DFT results

Q: What does DFT (PBEsol) give for vacancy-compensated Mn-doped Pca2₁ HfO₂, Mn on 9.38% of cation sites and vacancies on 4.69% of O sites (zero stress, single Hf₂₉Mn₃O₆₁ SQS, single domain, axis 1 ∥ long axis, axis 3 ∥ P (fluorite reference)) (remark: not checked against measurements; the polar phase is strongly distorted)?
A: The piezoelectric stress constant e33 is 0.51 C/m², the piezoelectric stress constant e31 is 0.78 C/m², the piezoelectric stress constant e32 is -0.40 C/m², the piezoelectric stress constant e15 is -0.12 C/m² and the piezoelectric stress constant e24 is 0.84 C/m².

Q: What does DFT (r2SCAN) give for Hf₀.₅Zr₀.₅O₂:(Gd,Ta) in the polar Pca2₁ phase, on 12.5% and 12.5% of cation sites respectively (zero stress, single Hf₁₂Zr₁₂Gd₄Ta₄O₆₄ SQS, single domain, axis 1 ∥ long axis, axis 3 ∥ P (fluorite reference)) (remark: not checked against measurements)?
A: The piezoelectric stress constant e33 is -1.80 C/m², the piezoelectric stress constant e31 is -2.58 C/m², the piezoelectric stress constant e32 is -1.93 C/m², the piezoelectric stress constant e15 is -0.39 C/m² and the piezoelectric stress constant e24 is 0.72 C/m².

Task: estimate the r²SCAN+rVV10 result for wurtzite AlN:Zr with 18.8% cation-site substitution and 6.25% of cation sites vacant for charge compensation (no applied stress, one SQS realization with cell contents Al₃₆Zr₉N₄₈, uniformly poled (one domain)) (remark: not checked against measurements).
Answer: piezoelectric stress constant e33 1.92 C/m², piezoelectric stress constant e31 -0.53 C/m², piezoelectric stress constant e15 -0.30 C/m² and e31,f piezoelectric coefficient of a substrate-clamped film -1.38 C/m²

Task: estimate the hybrid DFT (HSE06) result for vacancy-compensated La-doped Pca2₁ Hf₀.₅Zr₀.₅O₂, La on 6.25% of cation sites and vacancies on 1.56% of O sites (zero stress, single Hf₁₅Zr₁₅La₂O₆₃ SQS, single domain, axis 1 ∥ long axis, axis 3 ∥ P (fluorite reference)) (remark: not checked against measurements).
Answer: piezoelectric stress constant e33 -1.36 C/m², piezoelectric stress constant e31 -1.93 C/m², piezoelectric stress constant e32 -1.65 C/m², piezoelectric stress constant e15 -0.42 C/m² and piezoelectric stress constant e24 0.52 C/m²

Task: estimate the r²SCAN+rVV10 result for vacancy-compensated Sr-doped Pca2₁ HfO₂, Sr on 3.12% of cation sites and vacancies on 1.56% of O sites (one Hf₃₁SrO₆₃ quasi-random supercell as a single-domain (111) film, equibiaxial strain of +1%, Voigt axes set with 1 on the long axis and 3 on the polarization vector counted from the fluorite structure) (remark: not checked against measurements).
Answer: piezoelectric stress constant e33 -1.32 C/m², piezoelectric stress constant e31 -1.77 C/m², piezoelectric stress constant e32 -1.56 C/m², piezoelectric stress constant e15 -0.32 C/m² and piezoelectric stress constant e24 0.53 C/m²

Task: estimate the hybrid DFT (HSE06) result for wurtzite ZnO with Mg on 25% of the cation sites (stress-free, one quasi-random Zn36Mg12O48 cell, single domain) (remark: not checked against measurements).
Answer: piezoelectric stress constant e33 1.27 C/m², piezoelectric stress constant e31 -0.58 C/m², piezoelectric stress constant e15 -0.43 C/m² and e31,f piezoelectric coefficient of a substrate-clamped film -1.21 C/m²

Task: estimate the DFT (PBEsol) result for Mg-doped wurtzite ZnO with Mg on 66.7% of cation sites ((0001) film, biaxial strain ε = +2%, one Mg₃₂Zn₁₆O₄₈ quasirandom cell, no domain walls) (remark: not checked against measurements).
Answer: piezoelectric stress constant e33 2.24 C/m², piezoelectric stress constant e31 -0.65 C/m², piezoelectric stress constant e15 -0.33 C/m² and e31,f piezoelectric coefficient of a substrate-clamped film -2.97 C/m²

Q: What does r²SCAN+rVV10 give for the noncentrosymmetric orthorhombic Pca2₁ polymorph of ZrO₂ ((101)-oriented film, ε = -3% (biaxial), monodomain, x1 along the long cell axis, x3 along P referenced to fluorite) (remark: not checked against measurements)?
A: The piezoelectric stress constant e33 is -2.29 C/m², the piezoelectric stress constant e31 is -1.49 C/m², the piezoelectric stress constant e32 is -2.74 C/m², the piezoelectric stress constant e15 is -0.24 C/m² and the piezoelectric stress constant e24 is 0.70 C/m².

Task: estimate the DFT (LDA) result for wurtzite GaN with Sc on 33.3% of the cation sites ((0001) film at -2% biaxial strain, one quasi-random Ga32Sc16N48 cell, single domain) (remark: not checked against measurements).
Answer: piezoelectric stress constant e33 1.14 C/m², piezoelectric stress constant e31 -0.65 C/m², piezoelectric stress constant e15 -0.40 C/m² and e31,f piezoelectric coefficient of a substrate-clamped film -1.20 C/m²

Task: estimate the r²SCAN+rVV10 result for polar orthorhombic (Pca21) Hf0.5Zr0.5O2 with Be on 3.12% of the cation sites and compensating vacancies on 1.56% of the O sites ((001) film at -2% biaxial strain, one quasi-random Zr16Hf15BeO63 cell, single domain, axis 1 the long one and 3 along the polarization as counted from fluorite) (remark: not checked against measurements; functionals disagree widely).
Answer: piezoelectric stress constant e33 -0.95 C/m²

Task: estimate the DFT (r2SCAN) result for vacancy-compensated Ga-doped Pca2₁ ZrO₂, Ga on 6.25% of cation sites and vacancies on 1.56% of O sites (one Zr₃₀Ga₂O₆₃ quasi-random supercell as a single-domain (111) film, equibiaxial strain of +1%, Voigt axes set with 1 on the long axis and 3 on the polarization vector counted from the fluorite structure) (remark: not checked against measurements).
Answer: piezoelectric stress constant e33 -1.11 C/m², piezoelectric stress constant e31 -2.03 C/m², piezoelectric stress constant e32 -1.93 C/m², piezoelectric stress constant e15 -0.32 C/m² and piezoelectric stress constant e24 0.98 C/m²

Task: estimate the DFT (LDA) result for wurtzite AlN co-doped with Mg (8.33% of cation sites) and Zr (8.33% of cation sites) ((0001) film, biaxial strain ε = +3%, one Al₄₀Mg₄Zr₄N₄₈ quasirandom cell, no domain walls) (remark: not checked against measurements).
Answer: piezoelectric stress constant e33 3.09 C/m², piezoelectric stress constant e31 -0.62 C/m², piezoelectric stress constant e15 -0.16 C/m² and e31,f piezoelectric coefficient of a substrate-clamped film -2.54 C/m²

Q: What does DFT (LDA) give for wurtzite Al0.67Sc0.33N with Mg on 4.17% of the cation sites and Si on 4.17% of the cation sites (stress-free, one quasi-random Al28Sc16Si2Mg2N48 cell, single domain) (remark: not checked against measurements)?
A: The piezoelectric stress constant e33 is 2.81 C/m², the piezoelectric stress constant e31 is -0.79 C/m², the piezoelectric stress constant e15 is -0.27 C/m² and the e31,f piezoelectric coefficient of a substrate-clamped film is -2.94 C/m².

Task: estimate the r²SCAN+rVV10 result for wurtzite AlN co-doped with Ca (8.33% of cation sites) and Hf (8.33% of cation sites) (no applied stress, one SQS realization with cell contents Al₄₀Ca₄Hf₄N₄₈, uniformly poled (one domain)) (remark: not checked against measurements).
Answer: piezoelectric stress constant e33 1.73 C/m², piezoelectric stress constant e31 -0.65 C/m², piezoelectric stress constant e15 -0.35 C/m² and e31,f piezoelectric coefficient of a substrate-clamped film -1.35 C/m²

Task: estimate the DFT (r2SCAN) result for wurtzite ZnS (stress-free, single domain) (remark: not checked against measurements).
Answer: piezoelectric stress constant e33 0.16 C/m², piezoelectric stress constant e31 -0.15 C/m², piezoelectric stress constant e15 -0.11 C/m² and e31,f piezoelectric coefficient of a substrate-clamped film -0.19 C/m²

Q: What does DFT (LDA) give for charge-compensated Nb-doped polar orthorhombic ZrO₂ (Pca2_1) with Nb on 12.5% and vacancies on 3.12% of the cation sites (zero stress, single Zr₂₇Nb₄O₆₄ SQS, single domain, axis 1 ∥ long axis, axis 3 ∥ P (fluorite reference)) (remark: not checked against measurements)?
A: The piezoelectric stress constant e33 is -1.67 C/m², the piezoelectric stress constant e31 is -1.50 C/m², the piezoelectric stress constant e32 is -1.69 C/m², the piezoelectric stress constant e15 is -0.22 C/m² and the piezoelectric stress constant e24 is 0.65 C/m².

Q: What does hybrid DFT (HSE06) give for HfO₂:(Gd,Nb) in the polar Pca2₁ phase, on 6.25% and 6.25% of cation sites respectively (zero stress, single Hf₂₈Gd₂Nb₂O₆₄ SQS, single domain, axis 1 ∥ long axis, axis 3 ∥ P (fluorite reference)) (remark: not checked against measurements)?
A: The piezoelectric stress constant e33 is -1.39 C/m², the piezoelectric stress constant e31 is -2.16 C/m², the piezoelectric stress constant e32 is -1.54 C/m², the piezoelectric stress constant e15 is -0.34 C/m² and the piezoelectric stress constant e24 is 0.60 C/m².

Q: What does DFT (r2SCAN) give for polar orthorhombic (Pca21) Hf0.5Zr0.5O2 with Sr on 6.25% of the cation sites and compensating vacancies on 3.12% of the O sites ((001) film at 0% biaxial strain, one quasi-random Hf15Zr15Sr2O62 cell, single domain, axis 1 the long one and 3 along the polarization as counted from fluorite) (remark: not checked against measurements)?
A: The piezoelectric stress constant e33 is -1.29 C/m², the piezoelectric stress constant e31 is -1.43 C/m², the piezoelectric stress constant e32 is -1.83 C/m², the piezoelectric stress constant e15 is -0.38 C/m² and the piezoelectric stress constant e24 is 0.52 C/m².

Task: estimate the r²SCAN+rVV10 result for vacancy-compensated Gd-doped Pca2₁ Hf₀.₅Zr₀.₅O₂, Gd on 6.25% of cation sites and vacancies on 1.56% of O sites (one Hf₁₅Zr₁₅Gd₂O₆₃ quasi-random supercell as a single-domain (001) film, equibiaxial strain of -3%, Voigt axes set with 1 on the long axis and 3 on the polarization vector counted from the fluorite structure) (remark: not checked against measurements; functionals disagree widely).
Answer: piezoelectric stress constant e33 -0.82 C/m²

Task: estimate the hybrid DFT (HSE06) result for polar o-Hf₀.₂₅Zr₀.₇₅O₂ with 6.25% of the cations replaced by Ge (zero stress, single Zr₂₃Hf₇Ge₂O₆₄ SQS, single domain, axis 1 ∥ long axis, axis 3 ∥ P (fluorite reference)) (remark: not checked against measurements).
Answer: piezoelectric stress constant e33 -1.80 C/m², piezoelectric stress constant e31 -2.84 C/m², piezoelectric stress constant e32 -1.85 C/m², piezoelectric stress constant e15 -0.57 C/m² and piezoelectric stress constant e24 0.86 C/m²

Task: estimate the DFT (r2SCAN) result for wurtzite ZnO with Li on 4.17% of the cation sites and B on 4.17% of the cation sites (stress-free, one quasi-random Zn44Li2B2O48 cell, single domain) (remark: not checked against measurements).
Answer: piezoelectric stress constant e33 1.21 C/m², piezoelectric stress constant e31 -0.61 C/m², piezoelectric stress constant e15 -0.48 C/m² and e31,f piezoelectric coefficient of a substrate-clamped film -1.19 C/m²

Q: What does DFT (LDA) give for Gd-doped wurtzite Al₀.₆₇Sc₀.₃₃N with Gd on 8.33% of cation sites (no applied stress, one SQS realization with cell contents Al₂₈Sc₁₆Gd₄N₄₈, uniformly poled (one domain)) (remark: not checked against measurements)?
A: The piezoelectric stress constant e33 is 2.80 C/m², the piezoelectric stress constant e31 is -0.77 C/m², the piezoelectric stress constant e15 is -0.31 C/m² and the e31,f piezoelectric coefficient of a substrate-clamped film is -2.86 C/m².

Task: estimate the DFT (r2SCAN) result for vacancy-compensated Ca-doped Pca2₁ HfO₂, Ca on 6.25% of cation sites and vacancies on 3.12% of O sites (one Hf₃₀Ca₂O₆₂ quasi-random supercell as a single-domain (001) film, equibiaxial strain of -2%, Voigt axes set with 1 on the long axis and 3 on the polarization vector counted from the fluorite structure) (remark: not checked against measurements).
Answer: piezoelectric stress constant e33 -0.52 C/m², piezoelectric stress constant e31 -0.56 C/m², piezoelectric stress constant e32 -1.42 C/m², piezoelectric stress constant e15 -0.01 C/m² and piezoelectric stress constant e24 0.64 C/m²

Q: What does r²SCAN+rVV10 give for Ce-doped o-HfO₂ (Pca2₁) at 12.5% cation substitution with clustered dopants (zero stress, Hf₂₈Ce₄O₆₄ supercell, single domain, axis 1 ∥ long axis, axis 3 ∥ P (fluorite reference)) (remark: not checked against measurements)?
A: The piezoelectric stress constant e33 is -1.57 C/m², the piezoelectric stress constant e31 is -1.49 C/m², the piezoelectric stress constant e32 is -1.44 C/m², the piezoelectric stress constant e15 is -0.17 C/m² and the piezoelectric stress constant e24 is 0.62 C/m².

Q: What does DFT (r2SCAN) give for polar orthorhombic (Pca21) HfO2 with La on 12.5% of the cation sites and W on 6.25% of the cation sites (stress-free, one quasi-random Hf26La4W2O64 cell, single domain, axis 1 the long one and 3 along the polarization as counted from fluorite) (remark: not checked against measurements)?
A: The piezoelectric stress constant e33 is -1.87 C/m², the piezoelectric stress constant e31 is -2.87 C/m², the piezoelectric stress constant e32 is -1.38 C/m², the piezoelectric stress constant e15 is -0.40 C/m² and the piezoelectric stress constant e24 is 0.31 C/m².

Task: estimate the hybrid DFT (HSE06) result for Mn-doped wurtzite ZnO with Mn on 8.33% of cation sites (no applied stress, one SQS realization with cell contents Zn₄₄Mn₄O₄₈, uniformly poled (one domain)) (remark: not checked against measurements).
Answer: piezoelectric stress constant e33 1.17 C/m², piezoelectric stress constant e31 -0.57 C/m², piezoelectric stress constant e15 -0.43 C/m² and e31,f piezoelectric coefficient of a substrate-clamped film -1.15 C/m²

Q: What does DFT (LDA) give for vacancy-compensated Al-doped Pca2₁ Hf₀.₅Zr₀.₅O₂, Al on 6.25% of cation sites and vacancies on 1.56% of O sites (one Hf₁₅Zr₁₅Al₂O₆₃ quasi-random supercell as a single-domain (001) film, equibiaxial strain of -1%, Voigt axes set with 1 on the long axis and 3 on the polarization vector counted from the fluorite structure) (remark: not checked against measurements)?
A: The piezoelectric stress constant e33 is -0.91 C/m², the piezoelectric stress constant e31 is -0.54 C/m², the piezoelectric stress constant e32 is -1.31 C/m², the piezoelectric stress constant e15 is -0.01 C/m² and the piezoelectric stress constant e24 is 1.03 C/m².

Task: estimate the DFT (r2SCAN) result for polar o-ZrO₂ with 6.25% of the cations replaced by Ce (one Zr₃₀Ce₂O₆₄ quasi-random supercell as a single-domain (001) film, equibiaxial strain of +3%, Voigt axes set with 1 on the long axis and 3 on the polarization vector counted from the fluorite structure) (remark: not checked against measurements).
Answer: piezoelectric stress constant e33 -2.66 C/m², piezoelectric stress constant e31 -4.51 C/m², piezoelectric stress constant e32 -2.67 C/m², piezoelectric stress constant e15 -0.79 C/m² and piezoelectric stress constant e24 0.31 C/m²

Q: What does DFT (LDA) give for wurtzite ZnO with Hf on 4.17% of the cation sites and compensating vacancies on 4.17% of the cation sites (stress-free, one quasi-random Zn44Hf2O48 cell, single domain) (remark: not checked against measurements)?
A: The piezoelectric stress constant e33 is 1.14 C/m², the piezoelectric stress constant e31 is -0.64 C/m², the piezoelectric stress constant e15 is -0.50 C/m² and the e31,f piezoelectric coefficient of a substrate-clamped film is -1.31 C/m².

Q: What does DFT (r2SCAN) give for ZrO₂:(Gd,Nb) in the polar Pca2₁ phase, on 6.25% and 6.25% of cation sites respectively (zero stress, single Zr₂₈Gd₂Nb₂O₆₄ SQS, single domain, axis 1 ∥ long axis, axis 3 ∥ P (fluorite reference)) (remark: not checked against measurements)?
A: The piezoelectric stress constant e33 is -1.66 C/m², the piezoelectric stress constant e31 is -2.28 C/m², the piezoelectric stress constant e32 is -2.04 C/m², the piezoelectric stress constant e15 is -0.34 C/m² and the piezoelectric stress constant e24 is 0.81 C/m².

Q: What does DFT (LDA) give for wurtzite GaN with B on 6.25% of the cation sites (stress-free, one quasi-random Ga45B3N48 cell, single domain) (remark: not checked against measurements)?
A: The piezoelectric stress constant e33 is 0.74 C/m², the piezoelectric stress constant e31 is -0.44 C/m², the piezoelectric stress constant e15 is -0.29 C/m² and the e31,f piezoelectric coefficient of a substrate-clamped film is -0.62 C/m².

Task: estimate the hybrid DFT (HSE06) result for wurtzite GaN with Ca on 16.7% of the cation sites and Nb on 8.33% of the cation sites (stress-free, one quasi-random Ga36Ca8Nb4N48 cell, single domain) (remark: not checked against measurements).
Answer: piezoelectric stress constant e33 0.96 C/m², piezoelectric stress constant e31 -0.40 C/m², piezoelectric stress constant e15 -0.28 C/m² and e31,f piezoelectric coefficient of a substrate-clamped film -0.79 C/m²